{"formula": "Co(tmeda)Cl2 adsorbed on Co(0001)", "case": "tmeda: tetramethylethylenediamine", "xc": "optB88-vdW//rev-vdW-DF2", "remark": "the same calculation in rev-vdW-DF2 missed its lab check; a bond is so stretched that an adsorbate may be little more than its pieces; some starts fell apart, so it may be short-lived", "ΔE_ads (negative for stable adsorption) [eV]": -3.10, "E_f [Co(s)/CH4(g)/NH3(g)/HCl(g)/H2(g) references] [eV]": 1.72}
{"formula": "C2H2(ads) on Ir(211)", "xc": "optB88-vdW//rev-vdW-DF2", "remark": "the same calculation in rev-vdW-DF2 missed its lab check", "ΔE_ads (negative for stable adsorption) [eV]": -3.21, "E_f (vs. CH4(g), H2(g)) [eV]": 1.22}
{"formula": "AlMe2Cl adsorbed on the bare NiAl(110) surface", "case": "associative (non-dissociative) adsorption at 1.08 nm⁻²", "xc": "rev-vdW-DF2", "remark": "the same calculation in r2SCAN+rVV10 missed its lab check; counts from the monomer, though the vapour can be largely dimers", "binding energy to the surface (negative if bound) [eV]": -1.15}
{"formula": "SiHCl3 adsorbed on a bare amorphous InGaZnO4 slab", "case": "associative (non-dissociative) adsorption at 0.86 nm⁻²", "xc": "ωB97M-V//r2SCAN+rVV10", "remark": "not checked against measurements; partly dissociated, with a bond stretched by over 18%; one small patch, and a learned potential made the glass; at best metastable, as a reacted form is lower in r2SCAN+rVV10", "binding energy to the surface (negative if bound) [eV]": -1.40}
{"formula": "CH3NCCH2 adsorbed on the ScSi (010) face terminated by scandium and silicon (c axis shortest, b axis longest)", "xc": "RPBE//rev-vdW-DF2", "remark": "the same calculation in rev-vdW-DF2 missed its lab check", "ΔE_ads (negative for stable adsorption) [eV]": -1.61, "formation energy relative to CH4(g), NH3(g) and H2(g) [eV]": 3.76}
{"formula": "dimethylaluminum chloride on clean Ta(110)", "case": "associative (non-dissociative) adsorption at 0.81 nm⁻²", "xc": "vdW-DF2", "remark": "the same calculation in r2SCAN+rVV10 missed its lab check; counts from the monomer, though the vapour can be largely dimers; at best metastable, as a reacted form is lower in r2SCAN+rVV10", "binding energy to the surface (negative if bound) [eV]": -1.21}
{"formula": "AlMe3 adsorbed on bare rutile GeO2(110)", "case": "associative (non-dissociative) adsorption at 0.93 nm⁻²", "xc": "r2SCAN+rVV10", "remark": "not checked against measurements; the gap nearly closes, so it's sensitive to the cell and method; depends on the slab's thickness; counts from the monomer, though the vapour can be largely dimers; at best metastable, as a reacted form is lower in r2SCAN+rVV10", "binding energy to the surface (negative if bound) [eV]": -1.30}
{"formula": "SiBrI3(ads) on TaSi2(10-12) with Si termination", "xc": "RPBE//rev-vdW-DF2", "remark": "the same calculation in rev-vdW-DF2 missed its lab check; some starts fell apart, so it may be short-lived", "ΔE_ads (negative for stable adsorption) [eV]": 0.42, "formation energy relative to HBr(g), SiH4(g), HI(g) and H2(g) [eV]": -1.97}
{"formula": "NMe3 adsorbed on bare W(110)", "case": "associative (non-dissociative) adsorption at 0.88 nm⁻²", "xc": "vdW-DF2", "remark": "the same calculation in r2SCAN+rVV10 missed its lab check", "binding energy to the surface (negative if bound) [eV]": -0.85}
{"formula": "β-Si3N4(0001) surface bearing 6.0 NH2 and 6.0 NH per nm², with adsorbed WOCl4", "case": "associative (non-dissociative) adsorption at 0.67 nm⁻²", "xc": "r2SCAN+rVV10", "remark": "not checked against measurements; the gap nearly closes, so it's sensitive to the cell and method", "binding energy to the surface (negative if bound) [eV]": -1.27}
{"formula": "SiI3OCH(CH3)2 adsorbed on Si-terminated C54-TiSi2(111)", "xc": "r2SCAN+rVV10//rev-vdW-DF2", "remark": "the same calculation in rev-vdW-DF2 missed its lab check", "ΔE_ads (negative for stable adsorption) [eV]": -0.80, "formation energy w.r.t. CH4(g), H2O(g), SiH4(g), HI(g) and H2(g) [eV]": -1.52}
{"formula": "RuCpEt(CO)2 adsorbed on hydroxylated α-Al2O3(0001), with 15.3 bridging OH per nm²", "case": "coverage 0.73 per nm², intact", "xc": "r2SCAN+rVV10", "remark": "not checked against measurements", "binding energy to the surface (negative if bound) [eV]": -0.85}
{"formula": "N2H4 adsorbed on Mo(110) precovered with 7.1 NH per nm²", "case": "1.12 nm² cell", "xc": "RPBE//rev-vdW-DF2", "remark": "the same calculation in rev-vdW-DF2 missed its lab check on clean surfaces; the layer has a lower arrangement that the search missed; the search may have missed a lower arrangement of the layer", "ΔE_ads (negative for stable adsorption) [eV]": -0.16, "change in E_ads with respect to the pristine surface (positive = less strongly bound) [eV]": 0.75}
{"formula": "adsorbed HfI4 on the hydroxylated (-111) surface of monoclinic HfO2, with 2.3 terminal and 2.3 bridging OH groups per nm²", "case": "associative (non-dissociative) adsorption at 0.76 nm⁻²", "xc": "ωB97M-V//r2SCAN+rVV10", "remark": "not checked against measurements; at best metastable, as a reacted form is lower in r2SCAN+rVV10; a bond of the surface opens", "binding energy to the surface (negative if bound) [eV]": -3.24}
{"formula": "HCl adsorbed on Si(100)-(2×1) with one OH and one H per dimer, all OH on the same side of the row", "case": "associative (non-dissociative) adsorption at 0.85 nm⁻²", "xc": "HSE06-D3//r2SCAN+rVV10", "remark": "not checked against measurements", "binding energy to the surface (negative if bound) [eV]": -0.54}
{"formula": "(2,4-dimethylpentadienyl)(ethylcyclopentadienyl)ruthenium adsorbed on Ru(0001), with a full layer of H in fcc hollows", "case": "coverage 0.99 per nm², intact", "xc": "r2SCAN+rVV10", "remark": "not checked against measurements", "binding energy to the surface (negative if bound) [eV]": -0.98}